We ran r2SCAN-D4/SMD//B3LYP-D4 on the combined attack of H3PO4(aq) and H3O⁺(aq) that cleaves the Si–N bond in silicon nitride modeled as the cluster Si(NH2)2F-N(SiH3)2 (associative mechanism, 3 additional explicit waters, preformed etchant complex at 1 mol/L) (remark: this method missed its lab check) and found that its Gibbs free energy of association of the separated reactants into the reactant complex at 25 °C is -3.3 kJ/mol, its free energy of intermediate 1 (adduct) at 25 °C with respect to the separated reactants is -30.8 kJ/mol, its ΔG‡(TS2, H transfer) measured from the separated reactants at 25 °C is -30.0 kJ/mol, its Gibbs free energy of the second intermediate (adduct) relative to the separated reactants at 25 °C is -65.9 kJ/mol, its Gibbs free energy change for forming the third intermediate (adduct) from the isolated reactants at 25 °C is -83.8 kJ/mol and its ΔG(separated reactants → adduct Int4) at 25 °C is -84.6 kJ/mol.

When the neutral aqueous hydrolysis of SiH(SiH3)F-H (a molecular model of silicon) at the Si–H bond (pure water, 3 explicit water molecules added, via the associative pathway) is calculated with ωB97M-V/SMD//B3LYP-D4 (remark: this method missed its lab check), the Gibbs free energy of association of the separated reactants into the reactant complex at 25 °C is 17.0 kJ/mol, the G_rel of the intermediate (adduct, 25 °C, separated reactants as reference) is 66.2 kJ/mol, the ΔG_TS2 (Si-H breaking + H transfer, T = 25 °C, relative to the free reactants) is 72.9 kJ/mol and the relative Gibbs energy of the post-reaction complex (25 °C, separated reactants as zero) is -67.7 kJ/mol.

When the aqueous cleavage of the Si-O bond of Si(CF3)(OH)2-OSiH3 (a cluster model of a low-k film or a silane's monolayer) by HF (1 M etchant, 3 more waters treated explicitly, associative channel) is calculated with ωB97M-V/C-PCM//B3LYP-D4 (remark: this method missed its lab check), the Gibbs free energy of association of the separated reactants into the reactant complex at 25 °C is 19.1 kJ/mol, the G(TS1) − ΣG(isolated reactants) at 25 °C (Si–F bond formation and 2 H transfers) is 38.5 kJ/mol, the free energy of intermediate 1 (adduct) at 25 °C with respect to the separated reactants is 22.0 kJ/mol, the Gibbs free energy of the second intermediate (adduct) relative to the separated reactants at 25 °C is 28.6 kJ/mol and the relative Gibbs energy of the post-reaction complex (25 °C, separated reactants as zero) is 18.8 kJ/mol.

We ran PBE0-D3(BJ)/SMD//B3LYP-D4 on Si-Si bond cleavage in SiH2(SiH3)-SiH3 (a cluster model of silicon) by F⁻ in aqueous solution (1 M etchant, 4 more waters treated explicitly, associative channel) (remark: this method missed its lab check) and found that its Gibbs free energy of association of the separated reactants into the reactant complex at 25 °C is 33.6 kJ/mol, its Gibbs free energy of the first transition state (Si-F bond formation) relative to the separated reactants at 25 °C is 66.7 kJ/mol, its free energy of intermediate 1 (adduct) at 25 °C with respect to the separated reactants is 54.5 kJ/mol, its Gibbs energy of the second transition state relative to the separated reactants (Si-O forms and Si-Si breaks, 25 °C) is 111.5 kJ/mol, its Gibbs free energy of the second intermediate (bond cleaved, new group on the central atom) relative to the separated reactants at 25 °C is 99.6 kJ/mol and its free energy of the third transition state (2 hydrogen transfers) relative to the isolated reactants at 25 °C is 109.3 kJ/mol.

We ran LC-ωPBE-D3(BJ)/SMD//B3LYP-D4 on the oxidative attack of peracetic acid on the Si–Ge bond of Si(OH)F2–GeH3 (a cluster mimicking SiGe) in aqueous medium (1 M etchant, +3 explicit H2O, multi-step oxidation) (remark: this method missed its lab check) and found that its Gibbs free energy of association of the separated reactants into the reactant complex at 25 °C is 19.7 kJ/mol, its G(TS1) − G(separated reactants) for Si–O bond formation with H transfer at 25 °C is 49.9 kJ/mol, its G_rel of the intermediate (adduct, 25 °C, separated reactants as reference) is 34.4 kJ/mol, its Gibbs free energy of TS2 (Ge–O bond formation, Si–Ge and O–O bond cleavage) relative to the separated reactants at 25 °C is 81.9 kJ/mol and its relative Gibbs energy of the post-reaction complex (25 °C, separated reactants as zero) is -455.5 kJ/mol.

When the aqueous cleavage of the Si-O bond of Si(OH)2F-OH by HO2⁻ (keeping its O-O bond) (1 M etchant, 3 more waters treated explicitly, associative channel) is calculated with ωB97M-V/SMD//B3LYP-D4 (remark: this method missed its lab check), the Gibbs free energy of association of the separated reactants into the reactant complex at 25 °C is -19.0 kJ/mol, the Gibbs free energy of the first transition state (Si-O bond formation) relative to the separated reactants at 25 °C is 9.7 kJ/mol, the G_rel of the intermediate (adduct, 25 °C, separated reactants as reference) is -21.6 kJ/mol, the free-energy change from the separated reactants to the second transition state (Si–O bond scission accompanied by hydrogen transfer) at 25 °C is 36.4 kJ/mol and the relative Gibbs energy of the post-reaction complex (25 °C, separated reactants as zero) is -4.3 kJ/mol.

We ran r2SCAN-D4/SMD//B3LYP-D4 on the aqueous oxidation of the Si-Si bond of SiH2-SiH2 in the ring SiH2(SiH2)4 (a cluster model of amorphous silicon) by H2O2 (1 M etchant, +3 explicit H2O, multi-step oxidation) (remark: this method missed its lab check) and found that its Gibbs free energy of association of the separated reactants into the reactant complex at 25 °C is 29.5 kJ/mol, its G_rel of the intermediate (adduct, 25 °C, separated reactants as reference) is 83.3 kJ/mol, its ΔG(25 °C) for separated reactants → TS2 (Si–Si and O–O cleavage with Si–O formation and H transfer) is 84.8 kJ/mol and its relative Gibbs energy of the post-reaction complex (25 °C, separated reactants as zero) is -454.4 kJ/mol.

When the aqueous oxidation of the Si-Si bond of Si(OH)F-Si on an edge of a ten-atom cage cut from silicon and capped with H, as on a (100) face (a cluster model of silicon) by H2O2 with NH3 (3 further explicit waters, etchant at 1 mol/L, its parts already together, multistep oxidation) is calculated with ωB97M-V/C-PCM//B3LYP-D4 (remark: this method missed its lab check), the Gibbs free energy of association of the separated reactants into the reactant complex at 25 °C is 14.0 kJ/mol, the G(TS1) − G(separated reactants) for Si–O bond formation with H transfer at 25 °C is 41.4 kJ/mol, the G_rel of the intermediate (adduct, 25 °C, separated reactants as reference) is 5.9 kJ/mol, the ΔG(25 °C) for separated reactants → TS2 (Si–Si and O–O cleavage with Si–O formation and H transfer) is 20.3 kJ/mol and the relative Gibbs energy of the post-reaction complex (25 °C, separated reactants as zero) is -511.9 kJ/mol.

When the aqueous cleavage of the Si-O bond of SiF3-OAl(OH)3⁻ (a cluster model of a silicate of Al) by acid hydrolysis with H3O⁺ (1 M etchant, 3 more waters treated explicitly, associative channel) is calculated with ωB97M-V/C-PCM//B3LYP-D4 (remark: this method missed its lab check; includes the metal's uptake of water; the metal may hold too few waters; forms with a further bridge, which can be much lower, were left out), the Gibbs free energy of association of the separated reactants into the reactant complex at 25 °C is -30.9 kJ/mol, the G(TS1) − G(separated reactants) for Si–O bond formation with H transfer at 25 °C is 13.3 kJ/mol, the free energy of intermediate 1 (adduct) at 25 °C with respect to the separated reactants is -16.6 kJ/mol, the ΔG‡(TS2, H transfer) measured from the separated reactants at 25 °C is 19.8 kJ/mol, the Gibbs free energy of the second intermediate (adduct) relative to the separated reactants at 25 °C is -5.9 kJ/mol and the free energy at 25 °C of the third activated complex (cleavage of the Si-O bond) with the separated reactants taken as zero is 11.6 kJ/mol.

We ran r2SCAN-D4/SMD//B3LYP-D4 on the aqueous cleavage of the Si-O bond of Si(CH=CH2)(CH3)2-OSiH3 (a cluster model of a silylated oxide or low-k film) by F⁻ (3 further explicit waters, etchant at 1 mol/L, associative path) (remark: this method missed its lab check) and found that its Gibbs free energy of association of the separated reactants into the reactant complex at 25 °C is 32.1 kJ/mol, its Gibbs free energy of the first transition state (Si-F bond formation) relative to the separated reactants at 25 °C is 84.7 kJ/mol, its G_rel of the intermediate (adduct, 25 °C, separated reactants as reference) is 70.5 kJ/mol, its Gibbs free energy change ΔG on going from the separated reactants to the second TS (Si–O scission) at 25 °C is 71.2 kJ/mol and its relative Gibbs energy of the post-reaction complex (25 °C, separated reactants as zero) is 48.8 kJ/mol.

We ran DLPNO-CCSD(T)/CBS//B3LYP-D4 plus ωB97M-V/SMD solvation on the aqueous oxidation of the Si-H bond of Si(CH3)3-H (a cluster model of hydrogen-rich SiC or SiCO) by HO2⁻ (1 M etchant, +3 explicit H2O, multi-step oxidation) (remark: this method missed its lab check) and found that its Gibbs free energy of association of the separated reactants into the reactant complex at 25 °C is 18.7 kJ/mol, its G(TS1) − G(separated reactants) for Si–O bond formation with H transfer at 25 °C is 108.0 kJ/mol, its free energy of intermediate 1 (adduct) at 25 °C with respect to the separated reactants is 94.3 kJ/mol, its Gibbs free energy change ΔG on going from the separated reactants to the second TS (Si–H scission) at 25 °C is 105.7 kJ/mol, its Gibbs free energy of the second intermediate (bond cleaved, new group on the central atom) relative to the separated reactants at 25 °C is 46.1 kJ/mol and its Gibbs energy of the third transition state relative to the separated reactants (H-O forming and O-O breaking, 25 °C) is 108.0 kJ/mol.

We ran PBE0-D3(BJ)/SMD//B3LYP-D4 on H3PO4-induced splitting of Ga(OH)2(H2O)-NH2 (GaN model cluster) at its Ga–N bond under aqueous conditions (3 additional explicit water molecules, 1 M etchant, pathway in which the metal first binds the incoming group) (remark: this method missed its lab check; includes the metal's uptake of water; the metal may hold too few waters) and found that its Gibbs free energy of association of the separated reactants into the reactant complex at 25 °C is -7.8 kJ/mol and its Gibbs free energy of the first transition state (Ga-O bond formation) relative to the separated reactants at 25 °C is 6.7 kJ/mol.

We ran LC-ωPBE-D3(BJ)/SMD//B3LYP-D4 on the aqueous cleavage of the Si-O bond of Si(OH)3-OH by water (helped by F⁻) (3 further explicit waters, etchant at 1 mol/L, associative path) (remark: this method missed its lab check) and found that its Gibbs free energy of association of the separated reactants into the reactant complex at 25 °C is 9.4 kJ/mol, its G(TS1) − ΣG(isolated reactants) at 25 °C (Si–O bond formation and 2 H transfers) is 82.0 kJ/mol, its free energy of intermediate 1 (adduct) at 25 °C with respect to the separated reactants is 62.7 kJ/mol, its relative Gibbs energy of TS2 (2 H transfers, 25 °C, separated reactants = 0) is 74.0 kJ/mol, its Gibbs free energy of the second intermediate (adduct) relative to the separated reactants at 25 °C is 61.8 kJ/mol and its free energy at 25 °C of the third activated complex (cleavage of the Si-O bond) with the separated reactants taken as zero is 68.9 kJ/mol.

When the Si–Si oxidation reaction between the ClO⁻ anion and the SiHF2–SiH3 molecular cluster model of silicon in water (1 M etchant, +3 explicit H2O, multi-step oxidation) is calculated with PBE0-D3(BJ)/SMD//B3LYP-D4 (remark: this method missed its lab check), the Gibbs free energy of association of the separated reactants into the reactant complex at 25 °C is 30.0 kJ/mol, the free energy of intermediate 1 (adduct) at 25 °C with respect to the separated reactants is 16.7 kJ/mol, the Gibbs free energy of the second intermediate (adduct) relative to the separated reactants at 25 °C is -13.8 kJ/mol, the Gibbs energy of the third transition state relative to the separated reactants (Si-O forms, Si-Si breaks and O-Cl breaks, 25 °C) is -0.9 kJ/mol and the relative Gibbs energy of the post-reaction complex (25 °C, separated reactants as zero) is -482.9 kJ/mol.

When the aqueous cleavage of the Si-O bond of Si(OSi(OH)3)F2-OSi(OH)3 (a cluster model of SiO2) by water (helped by H3PO4) (1 M etchant, 3 more waters treated explicitly, associative channel) is calculated with LC-ωPBE-D3(BJ)/SMD//B3LYP-D4 (remark: this method missed its lab check), the Gibbs free energy of association of the separated reactants into the reactant complex at 25 °C is -2.4 kJ/mol, the Gibbs free energy of the first transition state (Si-O bond formation) relative to the separated reactants at 25 °C is 36.3 kJ/mol, the free energy of intermediate 1 (adduct) at 25 °C with respect to the separated reactants is 30.1 kJ/mol, the ΔG‡(TS2, H transfer) measured from the separated reactants at 25 °C is 47.0 kJ/mol, the Gibbs free energy of the second intermediate (adduct) relative to the separated reactants at 25 °C is 31.6 kJ/mol and the Gibbs free energy change for forming the third intermediate (adduct) from the isolated reactants at 25 °C is 34.1 kJ/mol.

We ran ωB97M-V/C-PCM//B3LYP-D4 on the aqueous cleavage of the Si-H bond of SiH-H on an edge of a ten-atom cage cut from silicon and capped with H, as on a (100) face (a cluster model of silicon) by F⁻ with NH4⁺ (3 additional explicit water molecules, 1 M preassociated etchant, direct pathway without adduct formation) (remark: this method missed its lab check) and found that its Gibbs free energy of association of the separated reactants into the reactant complex at 25 °C is 38.4 kJ/mol, its Gibbs energy of activation Δ‡G from separated reactants (silicon–fluorine bond formation, silicon–hydrogen bond cleavage and hydrogen transfer, T = 25 °C) is 102.0 kJ/mol and its relative Gibbs energy of the post-reaction complex (25 °C, separated reactants as zero) is -17.6 kJ/mol.

When the aqueous cleavage of the Si-Ge bond of Si(GeH3)(OH)2-GeH3 (a cluster model of SiGe) by water (1 further explicit water, in pure water, direct path with no adduct) is calculated with LC-ωPBE-D3(BJ)/SMD//B3LYP-D4 (remark: this method missed its lab check), the Gibbs free energy of association of the separated reactants into the reactant complex at 25 °C is 14.4 kJ/mol, the G(TS1) − G(separated reactants) at 25 °C (forming Si–O and breaking Si–Ge with H transfer) is 106.0 kJ/mol, the free energy at 25 °C of the bond-cleaved intermediate with a new group on the centre, relative to the isolated reactants is 101.8 kJ/mol, the ΔG‡(TS2, H transfer) measured from the separated reactants at 25 °C is 101.1 kJ/mol and the relative Gibbs energy of the post-reaction complex (25 °C, separated reactants as zero) is -76.7 kJ/mol.

We ran r2SCAN-D4/SMD//B3LYP-D4 on the aqueous oxidation of the Si-Si bond of SiF3-Si(GeH3)3 (a cluster model of SiGe) by HO2⁻ (3 further explicit waters, etchant at 1 mol/L, multistep oxidation) (remark: this method missed its lab check) and found that its Gibbs free energy of association of the separated reactants into the reactant complex at 25 °C is 18.9 kJ/mol, its G_rel of the intermediate (adduct, 25 °C, separated reactants as reference) is -57.3 kJ/mol, its ΔG(25 °C) for separated reactants → TS2 (Si–Si and O–O cleavage with Si–O formation and H transfer) is -60.9 kJ/mol and its relative Gibbs energy of the post-reaction complex (25 °C, separated reactants as zero) is -563.4 kJ/mol.

When H3O⁺-assisted hydrolysis of Zr(OH)3–OZr(OH)3 (a cluster mimicking ZrO2) at the Zr–O bond in water (extra explicit H2O: 4, etchant: 1 mol/L, reaction type: hydrolysis) is calculated with PBE0-D3(BJ)/SMD//B3LYP-D4 (remark: this method missed its lab check; includes the metal's uptake of water; the metal may hold too few waters; forms with a further bridge, which can be much lower, were left out), the Gibbs free energy of association of the separated reactants into the reactant complex at 25 °C is -97.4 kJ/mol, the transition-state Gibbs energy with respect to the separated reactants (Zr–O scission, 25 °C) is -50.7 kJ/mol and the relative Gibbs energy of the post-reaction complex (25 °C, separated reactants as zero) is -79.5 kJ/mol.

When the aqueous cleavage of the Sc-O bond of ScF2(H2O)-OSc(OH)2(H2O) (a cluster model of Sc2O3) by HF2⁻ (3 further explicit waters, etchant at 1 mol/L, a path on which the metal first binds the new group) is calculated with ωB97M-V/C-PCM//B3LYP-D4 (remark: this method missed its lab check; includes the metal's uptake of water; the metal may hold too few waters; forms with a further bridge, which can be much lower, were left out), the Gibbs free energy of association of the separated reactants into the reactant complex at 25 °C is -129.1 kJ/mol, the Gibbs free energy of the first transition state (Sc-F bond formation) relative to the separated reactants at 25 °C is -95.5 kJ/mol, the free-energy difference at 25 °C (first intermediate, with the bond intact and a non-water entering group attached to the metal, minus separated reactants) is -166.6 kJ/mol, the free energy of the second transition state (formation of the Sc–F bond) relative to the isolated reactants at 25 °C is -132.7 kJ/mol, the Gibbs free energy of the second intermediate (bond intact, new non-water ligand on the metal) relative to the separated reactants at 25 °C is -182.4 kJ/mol and the free energy of the third transition state (2 hydrogen transfers) relative to the isolated reactants at 25 °C is -137.0 kJ/mol.

When aqueous-phase scission of the silicon–oxygen bond in SiF3-OSiH3 (a molecular model for SiO2) by the F⁻ ion (without additional explicit water molecules, etchant 1 mol L⁻¹, associative route) is calculated with ωB97M-V/C-PCM//B3LYP-D4 (remark: this method missed its lab check; with so few waters the separated reactants lie too high, so the etchant seems too reactive), the Gibbs free energy of association of the separated reactants into the reactant complex at 25 °C is 17.4 kJ/mol, the G_rel of the intermediate (adduct, 25 °C, separated reactants as reference) is -113.4 kJ/mol and the relative Gibbs energy of the post-reaction complex (25 °C, separated reactants as zero) is 53.4 kJ/mol.

We ran PBE0-D3(BJ)/SMD//B3LYP-D4 on H2O2/HF oxidation of the Ge-Ge bond in Ge(OH)3-GeH3, a cluster model of germanium, in water (microsolvated by 3 additional waters, 1 M etchant with its components preassociated, oxidation via a stepwise route) (remark: this method missed its lab check) and found that its Gibbs free energy of association of the separated reactants into the reactant complex at 25 °C is 11.1 kJ/mol, its ΔG‡(TS1) vs. separated reactants, Ge-O forms, Ge-Ge breaks, 2 H transfers, 25 °C is 84.6 kJ/mol, its Gibbs free energy of the intermediate (bond cleaved, nothing in its place) relative to the separated reactants at 25 °C is 60.3 kJ/mol, its Gibbs energy of the second transition state relative to the separated reactants (Ge-O forms, O-O breaks and 3 H transfers, 25 °C) is 122.9 kJ/mol and its relative Gibbs energy of the post-reaction complex (25 °C, separated reactants as zero) is -349.0 kJ/mol.

We ran PBE0-D3(BJ)/SMD//B3LYP-D4 on the aqueous cleavage of the Ti-N bond of Ti(NH2)3-NHTi(NH2)3 (a cluster model of a nitrogen-rich nitride of Ti) by HO2⁻ (keeping its O-O bond) (3 additional explicit water molecules, 1 M etchant, pathway in which the metal first binds the incoming group) (remark: this method missed its lab check; includes the metal's uptake of water; the metal may hold too few waters; forms with a further bridge, which can be much lower, were left out) and found that its Gibbs free energy of association of the separated reactants into the reactant complex at 25 °C is -275.9 kJ/mol, its G(TS1) − G(separated reactants) for Ti–O bond formation with H transfer at 25 °C is -277.9 kJ/mol, its free-energy difference at 25 °C (first intermediate, with the bond intact and a non-water entering group attached to the metal, minus separated reactants) is -279.1 kJ/mol, its Gibbs free energy of the second intermediate (bond intact, new non-water ligand on the metal) relative to the separated reactants at 25 °C is -310.5 kJ/mol, its free energy of the H-transfer transition state TS3 relative to the isolated reactants at 25 °C is -311.1 kJ/mol and its free energy of intermediate 3 with respect to the isolated reactants at 25 °C (bond not yet cleaved, metal bearing a new group other than water) is -326.2 kJ/mol.

When the aqueous cleavage of the Si-B bond of SiH2(OH)-BH3⁻ (a cluster model of boron-doped silicon) by F⁻ with NH4⁺ (3 further explicit waters, etchant at 1 mol/L, its parts already together, direct path with no adduct) is calculated with LC-ωPBE-D3(BJ)/SMD//B3LYP-D4 (remark: this method missed its lab check), the Gibbs free energy of association of the separated reactants into the reactant complex at 25 °C is 26.7 kJ/mol, the Gibbs energy of the first transition state relative to the separated reactants, 2 H transfers, 25 °C is 126.2 kJ/mol, the Gibbs free energy change from the isolated reactants to the first intermediate, in which the bond remains intact, at 25 °C is 63.5 kJ/mol, the relative Gibbs energy of TS2 (2 H transfers, 25 °C, separated reactants = 0) is 72.3 kJ/mol, the ΔG of INT2 relative to the separated reactants (bond intact, 25 °C) is 58.6 kJ/mol and the Gibbs energy of the third transition state relative to the separated reactants (Si-F forms and Si-B breaks, 25 °C) is 69.8 kJ/mol.

We ran ωB97M-V/C-PCM//B3LYP-D4 on the aqueous-phase reaction of OH⁻/N(CH3)4⁺ with the low-k OSG model cluster Si(OSiH3)2(OH)–CH3 that breaks the Si–C bond (associative mechanism, 3 additional explicit waters, preformed etchant complex at 1 mol/L) (remark: this method missed its lab check) and found that its Gibbs free energy of association of the separated reactants into the reactant complex at 25 °C is -21.3 kJ/mol, its Gibbs free energy of the first transition state (Si-O bond formation) relative to the separated reactants at 25 °C is 40.5 kJ/mol, its G_rel of the intermediate (adduct, 25 °C, separated reactants as reference) is 13.5 kJ/mol, its Gibbs free energy of TS2 (Si–C bond cleavage with H transfer) relative to the separated reactants at 25 °C is 112.1 kJ/mol and its relative Gibbs energy of the post-reaction complex (25 °C, separated reactants as zero) is -109.8 kJ/mol.

When H3O⁺-assisted hydrolysis of NbO(OH)2–ONbO(OH)2 (a cluster mimicking Nb2O5) at the Nb–O bond in water (extra explicit H2O: 3, etchant: 1 mol/L, reaction type: hydrolysis) is calculated with LC-ωPBE-D3(BJ)/SMD//B3LYP-D4 (remark: this method missed its lab check; includes the metal's uptake of water; the metal may hold too few waters; forms with a further bridge, which can be much lower, were left out), the Gibbs free energy of association of the separated reactants into the reactant complex at 25 °C is -20.4 kJ/mol, the transition-state Gibbs energy with respect to the separated reactants (Nb–O scission, 25 °C) is 6.8 kJ/mol and the relative Gibbs energy of the post-reaction complex (25 °C, separated reactants as zero) is -0.8 kJ/mol.

When the aqueous cleavage of the Si-O bond of Si(OH)2-O in the ring Si(OH)2O(SiH2O) (a cluster model of strained SiO2) by F⁻ with NH4⁺ (associative mechanism, 3 additional explicit waters, preformed etchant complex at 1 mol/L) is calculated with ωB97M-V/C-PCM//B3LYP-D4 (remark: this method missed its lab check), the Gibbs free energy of association of the separated reactants into the reactant complex at 25 °C is 5.1 kJ/mol, the Gibbs free energy of the first transition state (Si-F bond formation) relative to the separated reactants at 25 °C is 19.1 kJ/mol, the G_rel of the intermediate (adduct, 25 °C, separated reactants as reference) is -37.9 kJ/mol, the Gibbs free energy change ΔG on going from the separated reactants to the second TS (Si–O scission) at 25 °C is -32.8 kJ/mol and the relative Gibbs energy of the post-reaction complex (25 °C, separated reactants as zero) is -82.8 kJ/mol.

When the aqueous cleavage of the Si-H bond of SiH2(NH2)-H (a cluster model of hydrogen-rich nitride or polysilazane) by HF (1 M etchant, 3 more waters treated explicitly, associative channel) is calculated with PBE0-D3(BJ)/SMD//B3LYP-D4 (remark: this method missed its lab check), the Gibbs free energy of association of the separated reactants into the reactant complex at 25 °C is 6.0 kJ/mol, the Gibbs free energy of the first transition state (Si-F bond formation) relative to the separated reactants at 25 °C is 24.5 kJ/mol, the free energy of intermediate 1 (adduct) at 25 °C with respect to the separated reactants is -44.1 kJ/mol, the free energy of the second transition state (formation of the Si–O bond) relative to the isolated reactants at 25 °C is 8.3 kJ/mol, the Gibbs free energy of the second intermediate (adduct) relative to the separated reactants at 25 °C is 4.3 kJ/mol and the Gibbs energy of the third transition state relative to the separated reactants (Si-H breaks and 3 H transfers, 25 °C) is 47.8 kJ/mol.

When the neutral aqueous hydrolysis of SiH(SiH3)2-H (a molecular model of silicon) at the Si–H bond (pure water, 6 explicit water molecules added, via the associative pathway) is calculated with ωB97M-V/C-PCM//B3LYP-D4 (remark: this method missed its lab check), the Gibbs free energy of association of the separated reactants into the reactant complex at 25 °C is 32.3 kJ/mol, the G_rel of the intermediate (adduct, 25 °C, separated reactants as reference) is 113.8 kJ/mol, the free-energy change at 25 °C on going from the separated reactants to the second transition state (in which Si–H breaks and 2 H transfers occur) is 121.0 kJ/mol and the relative Gibbs energy of the post-reaction complex (25 °C, separated reactants as zero) is -24.8 kJ/mol.

When HF2⁻-induced Ge-H bond rupture in the GeH2(GeH3)-H germanium cluster, with NH4⁺, in water (3 additional explicit water molecules, 1 M preassociated etchant, direct pathway without adduct formation) is calculated with ωB97M-V/C-PCM//B3LYP-D4 (remark: this method missed its lab check), the Gibbs free energy of association of the separated reactants into the reactant complex at 25 °C is 37.1 kJ/mol, the Gibbs energy of activation Δ‡G from separated reactants (germanium–fluorine bond formation, germanium–hydrogen bond cleavage and hydrogen transfer, T = 25 °C) is 135.2 kJ/mol and the relative Gibbs energy of the post-reaction complex (25 °C, separated reactants as zero) is 25.9 kJ/mol.

We ran ωB97M-V/SMD//B3LYP-D4 on the Si(OSiH3)3-H cluster (model of silicon's native oxide) with its Si-H bond oxidized by Br2 in water (oxidation by a one-step mechanism, 1 mol dm⁻³ etchant, 3 explicit water molecules added) (remark: this method missed its lab check) and found that its Gibbs free energy of association of the separated reactants into the reactant complex at 25 °C is 33.8 kJ/mol, its Gibbs energy of the transition state relative to the separated reactants (Si-O forms, H-Br forms, Si-H breaks and Br-Br breaks, 25 °C) is 63.9 kJ/mol and its relative Gibbs energy of the post-reaction complex (25 °C, separated reactants as zero) is -225.4 kJ/mol.

We ran ωB97M-V/C-PCM//B3LYP-D4 on the Si-O bond-breaking step in wet etching of low-k OSG (modeled by the Si(CH3)(OH)2-OSiH3 cluster) by H3PO4 plus H3O⁺ in water (associative mechanism, 3 additional explicit waters, preformed etchant complex at 1 mol/L) (remark: this method missed its lab check) and found that its Gibbs free energy of association of the separated reactants into the reactant complex at 25 °C is 21.4 kJ/mol, its G(TS1) − G(separated reactants) for Si–O bond formation with H transfer at 25 °C is 95.2 kJ/mol, its G_rel of the intermediate (adduct, 25 °C, separated reactants as reference) is 91.2 kJ/mol, its free-energy change from the separated reactants to the second transition state (Si–O bond scission accompanied by hydrogen transfer) at 25 °C is 89.9 kJ/mol and its relative Gibbs energy of the post-reaction complex (25 °C, separated reactants as zero) is 46.1 kJ/mol.